Task: estimate the r²SCAN result for TaAsO4 (Cc, #9).
Answer: theoretical band gap 3.11 eV

Q: What does HSE give for LiRuO3 (C2/m, #12)?
A: The theoretical band gap is 2.44 eV.

Task: estimate the HSE result for ZnAl2SiN4 (Pmn2_1, #31).
Answer: theoretical band gap 5.21 eV

Task: estimate the HSE result for KNb2Cl9 (P63/mmc).
Answer: theoretical band gap 1.51 eV

Q: What does HSE give for Na18PtV5Cl36 (P-1, #2)?
A: The theoretical band gap is 2.08 eV.

Q: What does r²SCAN+rVV10 give for CuZn2AlP8 (P2_1/c, #14)?
A: The theoretical band gap is 0.63 eV.

Task: estimate the r²SCAN result for Pt4CuAl (C2/m, #12).
Answer: theoretical band gap 0.00 eV

Q: What does r²SCAN+rVV10 give for Al3SbTe2Se (Pc, #7)?
A: The theoretical band gap is 2.06 eV.

Q: What does HSE give for Lu8Ge3RuO20 (P1, #1)?
A: The theoretical band gap is 2.81 eV.

Q: What does HSE give for CaY3ZnGaSe8 (Pmn21)?
A: The theoretical band gap is 2.80 eV.

Task: estimate the HSE result for silicon ditelluride (I-43m, #217).
Answer: theoretical band gap 2.21 eV

Task: estimate the HSE result for HgZn3S4 (I-42m, #121).
Answer: theoretical band gap 2.43 eV

Task: estimate the r²SCAN+rVV10 result for La5Ni2PtGa2Si3BrF (P3m1, #156).
Answer: theoretical band gap 0.00 eV

Q: What does HSE give for Hf2ZrO6 (Pca2_1, #29)?
A: The theoretical band gap is 5.77 eV.

Q: What does HSE give for Gd8AgGa7O24 (P-1, #2)?
A: The theoretical band gap is 1.52 eV.

Task: estimate the r²SCAN result for Ti2ZnO (P6_3/mmc, #194).
Answer: theoretical band gap 0.00 eV

Q: What does HSE give for Zn6Ga5SbSe16 (P-4, #81)?
A: The theoretical band gap is 0.81 eV.

Task: estimate the r²SCAN result for LiSrLa3ZnSb2O12 (P2_1, #4).
Answer: theoretical band gap 3.99 eV

Task: estimate the r²SCAN result for CoOsP (Pnma, #62).
Answer: theoretical band gap 0.00 eV

Q: What does HSE give for Cs3BiS4 (Pnma)?
A: The theoretical band gap is 2.28 eV.

Task: estimate the HSE result for PbMg4Zn14Sn3Te2O32 (C2).
Answer: theoretical band gap 2.82 eV

Task: estimate the HSE result for Zn3Rh2GeO8 (C2/m, #12).
Answer: theoretical band gap 2.79 eV

Task: estimate the DD-RSH-CAM with spin-orbit coupling result for K2Ba3Mg2H12 (R-3m).
Answer: theoretical band gap 3.67 eV

Task: estimate the HSE result for Sr2AgSF3 (P4/nmm, #129).
Answer: theoretical band gap 2.50 eV

Task: estimate the PBE0 result for Al24Ge5TcO48 (P2/m, #10).
Answer: theoretical band gap 3.82 eV

Q: What does r²SCAN give for Li3Ta8Os3Ir5Sn5Ge3 (Pmm2)?
A: The theoretical band gap is 0.70 eV.

Q: What does r²SCAN+rVV10 give for Ba2Pt3Ge3 (P6_3/mcm, #193)?
A: The theoretical band gap is 0.12 eV.

Q: What does HSE give for CaN7 (Fmmm, #69)?
A: The theoretical band gap is 0.00 eV.

Q: What does HSE give for KMnW2O8 (P-1, #2)?
A: The theoretical band gap is 2.97 eV.

Q: What does r²SCAN give for VNi3 (P63/mmc)?
A: The theoretical band gap is 0.00 eV.

Q: What does r²SCAN+rVV10 give for CsNaLiSb (P2_1/m, #11)?
A: The theoretical band gap is 1.05 eV.

Task: estimate the G0W0 with spin-orbit coupling result for Be2GaAlSbAsTe2 (P2_1, #4).
Answer: theoretical band gap 2.10 eV